Computed values

We ran HSE06 on the N-vacancy pair (N<sub>O</sub>–V<sub>Al</sub>) in theta-alumina (lowest-energy configuration for each charge state) (remark: not checked against measurements) and found that its (0/2-) CTL above the VBM is 2.63 eV, its linear pressure coefficient of ε(0/-2) − E<sub>VBM</sub> is -8 meV/GPa and its pressure coefficient of E<sub>C</sub> − ε(0/-2) is 53 meV/GPa.
When Na at the Zr position in monoclinic zirconia is calculated with r2SCAN with HSE06 band edges (remark: an unsure finite-size correction; the host's gap may be too narrow; the carriers probably lie mostly on the host's atoms), the (1-/3-) CTL above the VBM is 1.50 eV and the (1-/3-) CTL below the CBM is 3.70 eV.
We ran r2SCAN+rVV10 with HSE06 band edges on Fe at the W position in 2H-tungsten disulfide [P6<sub>3</sub>/mmc] (remark: less sure for a partly filled d or f shell; this method missed its lab check) and found that its (0/1-) CTL above the VBM is 0.70 eV and its (0/1-) CTL below the CBM is 0.88 eV.
We ran HSE06 on Pt at the Si position in 4H-silicon carbide (lowest-energy configuration for each charge state) (remark: the spin is unsure; not checked against measurements) and found that its (0/1-) CTL above the VBM is 1.75 eV, its linear pressure coefficient of ε(0/-1) − E<sub>VBM</sub> is 6 meV/GPa and its pressure coefficient of E<sub>C</sub> − ε(0/-1) is -4 meV/GPa.
We ran HSE06 on the N self-interstitial in β-silicon nitride (spin state with total moment 0 μB for defect charge +1 and 1 μB for defect charge 0) and found that its (1+/0) CTL above the VBM is 1.17 eV and its (1+/0) CTL below the CBM is 4.59 eV.
When interstitial Mo in monoclinic HfO2 [P21/c] (net spin 2 μB at charge +2 and 1 μB at charge +1, in a metastable form at charge +1) is calculated with r²SCAN (remark: this method missed its lab check), the (2+/1+) CTL above the VBM is 2.77 eV and the (2+/1+) CTL below the CBM is 1.82 eV.
When Sc_Mo in free-standing monolayer 2H-MoS<sub>2</sub> is calculated with rev-vdW-DF2 (remark: such values missed their lab check), the (1+/0) CTL above the VBM is -0.14 eV, the (1+/0) CTL below the CBM is 1.87 eV, the CTL (+1/0) w.r.t. vacuum is -6.30 eV, the (0/1-) CTL above the VBM is 0.68 eV, the (0/1-) CTL below the CBM is 1.04 eV and the CTL (0/-1) w.r.t. vacuum is -5.48 eV.
When W adatom on free-standing monolayer 2H-WTe<sub>2</sub> is calculated with HSE06 (remark: the same atoms are lower as another defect; such values missed their lab check), the (1+/0) CTL above the VBM is 0.40 eV, the (1+/0) CTL below the CBM is 1.12 eV and the CTL (+1/0) w.r.t. vacuum is -4.59 eV.
We ran DD-r2SCAN on a vacancy of Si next to interstitial H in diamond cubic Si [Fd-3m] (net spin 1 μB at charge 0 and 2 μB at charge -1) (remark: the spin is unsure) and found that its (0/1-) CTL above the VBM is 0.73 eV and its (0/1-) CTL below the CBM is 0.42 eV.
When K on Al's site in wurtzite AlN [P63mc] (in its lowest form at each charge) is calculated with HSE06 (remark: not checked against measurements), the (1-/2-) CTL above the VBM is 2.19 eV, the linear pressure coefficient of ε(-1/-2) − E<sub>VBM</sub> is 8 meV/GPa and the pressure coefficient of E<sub>C</sub> − ε(-1/-2) is 36 meV/GPa.
When a vacancy of Sb beside a vacancy of Sb in free-standing monolayer antimonene (buckled honeycomb) is calculated with dielectric-dependent range-separated hybrid r2SCAN (remark: such values missed their lab check), the (0/1-) CTL above the VBM is 1.98 eV, the (0/1-) CTL below the CBM is 0.55 eV and the CTL (0/-1) w.r.t. vacuum is -3.65 eV.
When the vacancy-H pair (V<sub>Ge</sub>–H<sub>i</sub>) in germanium (spin state with total moment 1 μB for defect charge 0 and 0 μB for defect charge -1) is calculated with HSE06 (remark: the spin is unsure), the (0/1-) CTL above the VBM is 0.17 eV and the (0/1-) CTL below the CBM is 0.62 eV.
When interstitial Cl in wurtzite BeO [P63mc] is calculated with r2SCAN with HSE06 band edges (remark: a lower state may be missing; the guest may have taken a host atom's site; a charge may not be stable; an unsure finite-size correction; the carriers may be the host's own; the host's gap may be too narrow; the carriers probably lie mostly on the host's atoms), the (2+/1+) CTL above the VBM is 0.06 eV and the (2+/1+) CTL below the CBM is 9.51 eV.
We ran HSE06 on interstitial W in wurtzite GaN [P63mc] (in its lowest form at each charge) (remark: not checked against measurements) and found that its (4+/3+) CTL above the VBM is 1.03 eV, its linear pressure coefficient of ε(+4/+3) − E<sub>VBM</sub> is -9 meV/GPa and its pressure coefficient of E<sub>C</sub> − ε(+4/+3) is 47 meV/GPa.
We ran dielectric-dependent range-separated hybrid r2SCAN on C_S in free-standing monolayer penta-PdS<sub>2</sub> (remark: such values missed their lab check) and found that its (0/1-) CTL above the VBM is 2.62 eV, its (0/1-) CTL below the CBM is 0.14 eV and its CTL (0/-1) w.r.t. vacuum is -3.91 eV.
We ran r2SCAN+rVV10 with spin–orbit coupling on Sn adatom on free-standing monolayer 2H-WSe<sub>2</sub> (remark: such values missed their lab check) and found that its (2+/1+) CTL above the VBM is -0.70 eV, its (2+/1+) CTL below the CBM is 2.11 eV, its CTL (+2/+1) w.r.t. vacuum is -5.79 eV, its (1+/0) CTL above the VBM is 0.26 eV, its (1+/0) CTL below the CBM is 1.15 eV and its CTL (+1/0) w.r.t. vacuum is -4.83 eV.
We ran dielectric-dependent range-separated hybrid r2SCAN on a vacancy of B beside an adatom of H in free-standing monolayer h-BN (remark: an unsure charge correction; such values missed their lab check) and found that its (1-/2-) CTL above the VBM is 6.92 eV and its CTL (-1/-2) w.r.t. vacuum is -0.93 eV.
We ran dielectric-dependent range-separated hybrid r2SCAN on Y_Pd in free-standing monolayer penta-PdSe<sub>2</sub> (remark: such values missed their lab check) and found that its (1+/0) CTL above the VBM is 1.16 eV, its (1+/0) CTL below the CBM is 1.64 eV, its CTL (+1/0) w.r.t. vacuum is -5.14 eV, its (0/1-) CTL above the VBM is 1.69 eV, its (0/1-) CTL below the CBM is 1.11 eV and its CTL (0/-1) w.r.t. vacuum is -4.61 eV.
When Ag at the Ga position in monoclinic IGZO [P2/m] (ordered-cation model, N↑ − N↓ equivalent to 1 μB at q = -1 and 0 μB at q = -2) is calculated with DD-r2SCAN, the (1-/2-) CTL above the VBM is 3.21 eV and the (1-/2-) CTL below the CBM is 0.87 eV.
When C on O's site next to interstitial H in alpha-quartz SiO2 [P3221] (net spin 0 μB at charge +1 and 1 μB at charge 0) is calculated with r²SCAN (remark: this method missed its lab check), the (1+/0) CTL above the VBM is 0.76 eV and the (1+/0) CTL below the CBM is 5.85 eV.
We ran HSE06 on the C interstitial in β-gallium oxide (μ<sub>tot</sub>(q = +3) = 1 μB, μ<sub>tot</sub>(q = +2) = 0 μB, q = +3 in a metastable atomic configuration) (remark: one charge is never the lowest (negative U)) and found that its (3+/2+) CTL above the VBM is 0.91 eV and its (3+/2+) CTL below the CBM is 3.30 eV.
We ran r²SCAN on Mn at the Si position in sinoite (disilicon dinitride oxide) (lowest-energy configuration for each charge state) (remark: not checked against measurements) and found that its (1-/2-) CTL above the VBM is 3.45 eV, its linear pressure coefficient of ε(-1/-2) − E<sub>VBM</sub> is 41 meV/GPa and its pressure coefficient of E<sub>C</sub> − ε(-1/-2) is 26 meV/GPa.
We ran DD-RSH-CAM on Sb at the Zr position in orthorhombic ordered Hf<sub>0.5</sub>Zr<sub>0.5</sub>O<sub>2</sub> [Cmmm] (remark: this method missed its lab check) and found that its (1+/1-) CTL above the VBM is 4.36 eV and its (1+/1-) CTL below the CBM is 2.09 eV.
We ran HSE06 on r2SCAN geometries on an extra Tl atom in OSG (SiCOH) in which one quarter of the bridges are CH<sub>2</sub> (averaged over cells with only the lowest-energy site of each counted) (remark: not checked against measurements; the glass is a bond-switching model; a charge between them is left out, as it didn't stay on the guest) and found that its (3+/1+) CTL above the VBM is 0.57 eV.